## ordered Hf0.5Zr0.5CoZn (Pm)
GGA-PBEsol results
density of electronic states g(E) within roughly 0.4 eV on either side of the Fermi level: 0.598 states/eV per atom
ZrCoZn–HfCoZn mixing energy (Cmcm endmembers as reference): 1.001 meV/atom

## SrYCr2O8 (I-4m2), neutral O monovacancy (VO) (site 1 of 2), 36-atom host supercell
HSE results
density of electronic states g(E) within roughly 0.4 eV on either side of the Fermi level: 0.080 states/eV per atom
spin polarization ratio near the Fermi energy: 85.30 %
net magnetic moment of the simulation cell (spin only): 5 μ_B
maximum local spin moment: 1.604 μ_B

## RuO2 (P42/mnm)
BEEF-vdW results
density of electronic states g(E) within roughly 0.4 eV on either side of the Fermi level: 0.705 states/eV per atom

## scheelite-type barium tungsten oxide, Ge incorporated on the W sublattice (GeW), 25% Ge-doped
B3LYP results
computed largest spacing between adjacent energy levels near the Fermi level: 4.114 eV
computed E_LUMO − E_HOMO: 2.048 eV
net magnetic moment of the simulation cell (spin only): 2 μ_B
maximum local spin moment: 0.592 μ_B

## LaBiO3(100) surface (Pnma), 9.7 Å slab
GGA-PBEsol results
E_vac − E_VBM: 5.32 eV

## Co7NiSiGe3 (Pm), Al incorporated on the Ge sublattice (AlGe) (site 3 of 3), sublattice concentration 1/6
r²SCAN results
remark: doubtful: it includes the strain energy of another functional's geometry
energy of substitution: -0.49 eV

## Sc4TiN4 (I4/m), (100) surface, 13.9 Å film
HISS results
electron work function: 1.98 eV

## Cr8Rh (I4/mmm), neutral N interstitial, 27-atom cell
HSE results
density of electronic states g(E) within roughly 0.4 eV on either side of the Fermi level: 0.633 states/eV per atom

## Ag2In(001) surface (Cmcm), 7.2 Å slab
r²SCAN results
electron work function: 4.33 eV

## H2MnPCO6 (C2/m), Si incorporated on the P sublattice (SiP), sublattice concentration 1/4
GGA-PBEsol results
net magnetic moment of the simulation cell (spin only): 19 μ_B
maximum local spin moment: 4.148 μ_B

## HfTaFe4 (F-43m)
HISS results
density of electronic states g(E) within roughly 0.4 eV on either side of the Fermi level: 0.326 states/eV per atom
spin polarization ratio near the Fermi energy: 75.75 %
arithmetic mean of the Voigt and Reuss shear moduli: 84.47 GPa
E_Hill: 215.2 GPa
elastic constant C11: 291.6 GPa
elastic constant C12: 92.00 GPa

## Ti8AlGa5 (C2/m)
SevenNet-0 (machine-learned potential) results
transverse sound velocity vt of the polycrystalline aggregate: 2.821 km s⁻¹
Debye temperature from elastic constants: 370.3 K

## ordered Mg0.75Cd0.125Zn0.125O (C2/m), N incorporated on the O sublattice (NO) (site 3 of 4), 12.5% N-doped
DSH results
remark: doubtful
computed largest spacing between adjacent energy levels near the Fermi level: 1.528 eV

## Mn4Co8GaSi3 (R-3m), neutral Co vacancy (site 4 of 4), 48-atom cell, from the pure elements
GGA-PBEsol results
E_form: 1.11 eV

## ordered TaW0.75Mo0.25 (Pmmm)
HSE results
density of electronic states g(E) within roughly 0.4 eV on either side of the Fermi level: 0.666 states/eV per atom

## PtNiAl2 (I-4m2), Zn incorporated on the Pt sublattice (ZnPt), sublattice concentration 1/9
r²SCAN+rVV10 results
density of electronic states g(E) within roughly 0.4 eV on either side of the Fermi level: 0.219 states/eV per atom

## palladium(II) hexafluoropalladate(IV) (R-3c)
TPSS results
density of electronic states g(E) within roughly 0.4 eV on either side of the Fermi level: 0.521 states/eV per atom

## Nb3Ni5Sb5 (C2)
SevenNet-l3i5 (machine-learned potential) results
remark: without LO-TO splitting
highest Γ-point phonon frequency: 244 cm⁻¹

## BaCu2InS4 (I-42m)
r²SCAN+rVV10+SOC results
remark: doubtful: the average over energy may be far from the value at the Fermi level itself, and can even change the other way
density of electronic states g(E) within roughly 0.4 eV on either side of the Fermi level: 0.344 states/eV per atom

## Cu6GaGe (Pmm2)
GGA-PBEsol results
density of electronic states g(E) within roughly 0.4 eV on either side of the Fermi level: 0.300 states/eV per atom

## V3Mo(010) surface (Cmcm), 16.8 Å slab
r²SCAN results
mean nearest-neighbour distance: 2.523 Å
z_max − z_min of the slab's atomic positions: 14.81 Å
shortest interatomic contact: 2.453 Å

## ordered In0.5Ga0.5As(010) surface (Pmc2_1), 21.6 Å slab
HSE results
surface energy γ: 0.53 J/m^2

## SrTaNO2 (I4cm), neutral O monovacancy (VO), 40-atom supercell, referenced to the pure elements
rVV10 results
remark: doubtful: it includes the strain energy of another functional's geometry
E_form: 6.40 eV

## MgRuO4(001) surface (P2/c), 10.1 Å slab
HSE03 results
remark: doubtful
conduction band minimum below the vacuum level: 6.22 eV